First-principles data

[PBEsol] CoGe₂ (space group No. 64), -1% uniaxial strain parallel to [010]: cell volume per atom = 14.0 Å^3/atom
[PBE] Ru₇Nb₅AlTi (space group No. 38), +3% uniaxial strain parallel to [010]: cell volume per atom = 15.6 Å^3/atom